Task: estimate the LDA result for hexagonal Co$_3$Fe (P$\bar{6}$m2).
Answer: magnetic moment per atom 1.84 μB per atom

Task: estimate the GGA-PBE result for trigonal Ti$_3$CN$_2$ (P$\bar{3}$m1) ((0001) biaxial strain, ε = +0.5%).
Answer: ε$_⊥$ (normal to the (0001) plane) -0.286 %

Q: What does GGA-PBE give for rhombohedral ordered In$_{1.5}$Al$_{0.5}$O$_3$ (R3)?
A: The calculated min. direct gap is 1.665 eV.

Q: What does GFN1-xTB (tight binding) give for tetragonal ordered Hf$_{0.25}$Zr$_{0.75}$S$_2$ (P$\bar{4}$m2) (at 3 GPa)?
A: The calculated bandgap energy is 0.56 eV.